Computed values

With LAK on r2SCAN geometries, we obtain for a Ga atom (bonded to 4 O; to 5 O without the defect; 2.43 Å from the defect) at interstitial H (charge -1; as a hydroxyl; nearest metals Ga at 2.4 Å, In at 2.6 Å, In at 2.7 Å, Ga at 2.8 Å and Ga at 2.9 Å) in amorphous In-Ga mixed oxide with a molar In-to-Ga ratio of 1:1 (remark: such values missed their lab check; a learned potential made the glass; the structure isn't a minimum in HSE06; metals trap two of the electrons, and in HSE06 such forms are almost never as stable as charge +1; includes a lasting rearrangement of the glass) a ⁷¹Ga C_Q of -10.5 MHz. With rev-vdW-DF2, we obtain for Cu(111) with one Cu atom 4.1 Å below the surface replaced by W (remark: this method missed its lab check on pure metals) an E<sub>f</sub>(W_Cu) with respect to solid W and Cu of 2.16 eV. Calculations on Si-O bond breaking by F⁻ in the water-solvated Si(CH<sub>3</sub>)<sub>2</sub>(OH)-OSi(OH)<sub>3</sub> cluster model of a low-dielectric-constant organosilicate (3 extra explicit H2O, [etchant] = 1 M, direct route, no adduct) with ωB97M-V/SMD//B3LYP-D4 (remark: this method missed its lab check; a lower path may exist) yield a gas-phase ΔE<sub>el</sub> part of the activation Gibbs energy at 25 °C of -68.0 kJ/mol, a continuum solvation component of the Gibbs free energy barrier at 25 °C of 84.1 kJ/mol, a zero-point energy contribution to the Gibbs free energy of activation at 25 °C of 18.1 kJ/mol, a thermal enthalpy contribution to the Gibbs free energy of activation at 25 °C of -6.0 kJ/mol and a −TΔS‡ at 25 °C of 71.2 kJ/mol. With PBEsol, we obtain for vacancies created by randomly removing Si atoms in Si<sub>2</sub>Ti in Fddd (4% of Si sites, equivalent to 2.9 per 100 total lattice sites) a density of 4.09 g/cm³ and a (V − V<sub>perfect</sub>)/V<sub>perfect</sub> at equal number of lattice sites (uncertainty ≥ 0.5 pp) of -0.1 %. With LDA on r2SCAN+rVV10 geometries, we obtain for a polar o-phase (Pca21) ZrO<sub>2</sub> (010) film with 4 layers of metal ions and vacuum on both sides (polar axis along c, in-plane lattice parameters relaxed, areas refer to the as-cut cell, clean surfaces) (remark: not checked against measurements) a γ<sub>surf</sub> (mean of both faces) of 1.90 J/m², an energy difference E − E<sub>m</sub> (m: bulk monoclinic P21/c phase) of 834.4 meV per cation, an E(parent bulk) − E(monoclinic P21/c bulk) of 40.1 meV per cation and a magnitude of the vacuum potential step across the slab of 0.00 eV. With r2SCAN+rVV10, we obtain for rutile TiO2 with 1 Ba for Ti and 2 interstitial H in 16 formula units (lowest arrangement found, stress-free, space group P1) (remark: not checked against measurements; the rutile cell is partly reconstructed; the rutile cell can't hold a distortion that may lower it) a Ba effective coordination number of 6.1, a maximum displacement of barium atoms from their ideal sites of 0.16 angstrom, a maximum displacement of oxygen atoms from their ideal sites of 0.56 angstrom, an average H–ligand bond length of 0.978 angstrom, a length of the shortest bond to any hydrogen atom of 0.976 angstrom and a H effective coordination number of 1. Calculations on the aqueous conversion of [FeF2(H2O)4]⁺ (octahedral, sextet) to [FeF2(H2O)3]⁺ (trigonal bipyramidal, sextet) (liquid water as the balancing species) with PBE0-D3(BJ)/SMD//B3LYP-D4 with no outer waters (remark: not checked against measurements) yield a standard Gibbs energy change at 25 °C of 23.0 kJ/mol. Calculations on the reaction Mo((CH3)3CN)2(N(CH3)2)2* + O* → Mo(CH3C(CH2)(CH3)N)((CH3)3CN)(N(CH3)2)2* + OH* on Mo(111) with r2SCAN+rVV10//rev-vdW-DF2 (remark: this method puts whole depositions too far uphill) yield an energy change of the surface reaction, each species adsorbed on its own of 0.31 eV. With LAK, we obtain for F-for-O substitution in a monoclinic HfO<sub>2</sub>(010) stack with TiN(001) electrodes on both sides and 3.7 extra O per nm² (mixed Hf/Ti site (2 Hf, 1 Ti), 2.0 Å from the electrode's outermost plane at interface 1, 9.4×10¹³ cm⁻²) (remark: one site in one model) a defect-induced gain in Bader electrons of the electrode of 0.43 and a Bader partial charge of F of -0.84 e. With HSE06 (relaxed in HSE06), we obtain for an O vacancy holding one H in amorphous In-Ga-Zn oxide (In:Ga:Zn = 2:1:2) (remark: a learned potential made the glass; not checked against measurements) a σ over sites of the H insertion energy per atom, from H<sub>2</sub> gas into the vacancy, empty charge state 0, filled charge state +1, E<sub>F</sub> = CBM of 0.24 eV and a σ over sites of the H insertion energy per atom, from H<sub>2</sub> gas into the vacancy, empty charge state +2, filled charge state +1, E<sub>F</sub> = CBM of 0.53 eV. Calculations on an interstitial oxygen atom in zinc-blende GeSi in F-43m (alloy with ordered site occupancies, energetically preferred defect structure taken separately for each charge) with DD-r2SCAN (remark: not checked against measurements) yield a lowest eigenvalue of the elastic dipole tensor in charge state 0 (positive for lattice expansion) of 2.2 eV, an intermediate principal elastic dipole component, charge 0 (sign convention: positive = expansive) of 2.6 eV and a largest principal value of the elastic dipole tensor in charge state 0 (positive for lattice expansion) of 16.1 eV. With ωB97X-D3(BJ), we obtain for gas-phase ligand exchange between Si(CH<sub>3</sub>)<sub>4</sub> and BH<sub>3</sub> to form SiH(CH<sub>3</sub>)<sub>3</sub> and BH<sub>2</sub>CH<sub>3</sub> a new Si–H bond length in the first product of 1.49 angstrom, a Si–H Mayer bond order in the first product (new bond) of 0.94, a first product's Hirshfeld charge on silicon of 0.36 e, a length of the newly formed B–C bond in the second product of 1.56 angstrom, a B-C Mayer BO (bond formed, product 2) of 1.16 and a q(B) (Hirshfeld, second product) of 0.18 e.